Calculated properties

At the r²SCAN+rVV10 level, V2CdCl6 [C2/m] (remark: not the ground state) shows a cell length a of 13.20 Å, a b of 3.678 Å and a c-axis lattice parameter of 8.621 Å.
According to GGA-PBEsol, Ge substituting for Sn in Fe4Co2SnSi [P-4m2] (25% Ge) has an electronic density of states near the Fermi level (within about 0.4 eV) of 0.695 states/eV per atom, a spin polarization around the Fermi energy of -9.60 %, a total spin moment per cell of 39.97 μ_B and a largest atomic spin magnetic moment of 2.741 μ_B.
According to r²SCAN, a neutral As vacancy in a sheet of Sb2AsS2 (30-atom cell) has a workfunction of 4.1 eV.
According to rigid-ion Morse (force field), monoclinic Ca1 Mg3 O12 Ti4 [#6] has a bulk modulus of 182 GPa.
At the r²SCAN level, rhombohedral Al1 Pd1 Sr2 [#160] shows a volume of 35 A^3/atom.
According to r²SCANh, V substituting for W in WOCl4 [I4] (1 in 5) has a calculated maximum bandgap in the neighbourhood of the Fermi energy of 1.580 eV, a calculated gap between the highest occupied and lowest unoccupied levels of 0.645 eV, a total spin moment per cell of 1 μ_B and a largest atomic spin magnetic moment of 0.216 μ_B.
At the TPSSh level, rhombohedral As1 Cl6 Li1 Na1 Rb1 [#146] shows a calculated energy gap of 4.5 eV.
According to GGA-PBEsol, CsMnBr3 [P63/mmc] (remark: not the ground state) has a magnetic moment of 1.0 μB per atom.
According to LAK, monoclinic Ca1 I4 Li2 (1 1 0) [#12] (thickness t = 13.0 Å) has an IP of 6.7 eV.
According to r²SCAN, a neutral vacant carbon site (next to 3 Ni and 6 Ti) in hexagonal C1 Ni1 Ti1 [#189] (27 atoms/cell) has an electronic density of states near the Fermi level (within about 0.4 eV) of 0.547 states/eV per atom.
At the LDA level, the (110) surface of MgCo3Al2 [P4/mmm] (8.1 Å film) shows a magnetic moment of 0.2 μB per atom.
At the GGA-PBEsol level, the (110) surface of KBaSb [F-43m] (17.3 Å film) shows an E_vac − E_CBM of 2.2 eV.
At the r²SCAN level, tetragonal Au1 Ga1 Zr4 (1 0 1) [#124] (thickness t = 6.3 Å) shows a workfunction of 3.6 eV.
According to MACE-MPA-0 (machine-learned potential), a neutral Al vacancy in In2GaAl2N5 [I-4m2] (50-atom cell, from the pure elements) has an energy of formation of 7.8 eV.
According to PET-OMAD-S (machine-learned potential), Hf2Ta2AlC3 [P63/mmc] has a formation energy of -0.8 eV/atom.
According to GGA-PBEsol, rhombohedral Al1 As1 Se1 Zn1 (11-20) [#160] (thickness t = 4.0 Å) has an IP of 5.8 eV.
At the r²SCAN level, trigonal Al9 Ga15 P1 S11 Se12 [#157] shows a calculated maximum bandgap in the neighbourhood of the Fermi energy of 0.689 eV and a calculated gap between the highest occupied and lowest unoccupied levels of 0.000 eV.
According to r²SCAN+D3(BJ), monoclinic Pd3 Se4 (1 1 0) [#12] (thickness t = 10.9 Å) has a workfunction of 5.3 eV.
At the LDA level, the (10-10) surface of Ca2YGa6 [P6/mmm] (6.3 Å film) (remark: doubtful) shows an electronic density of states near the Fermi level (within about 0.2 eV) of 0.628 states/eV per atom.
According to HISS, a sheet of RhTeBr has a calculated maximum bandgap in the neighbourhood of the Fermi energy of 2.462 eV and a calculated gap between the highest occupied and lowest unoccupied levels of 2.462 eV.
According to PET-OMAD-S (machine-learned potential), gallium replacing zinc in tetragonal Ca2 Sr1 Zn2 [#127] (sublattice concentration 1/12) has a substitutional energy of -0.5 eV.
According to r²SCAN, substitutional palladium in bcc Fe (12.5% Pd-doped) has an electronic density of states near the Fermi level (within about 0.4 eV) of 0.607 states/eV per atom, a spin polarization around the Fermi energy of -57.65 %, a total spin moment per cell of 19.72 μ_B and a largest atomic spin magnetic moment of 2.959 μ_B.
At the r²SCAN level, a slab model of the (110) surface of ordered SrMg0.5Zn0.5 (~8 Å thick, outermost Mg replaced by In) (remark: doubtful) shows an electronic density of states near the Fermi level (within about 0.2 eV) of 0.934 states/eV per atom.
At the r²SCAN level, Fe11Ge5 [Pm-3m] shows a cell length a of 5.796 Å.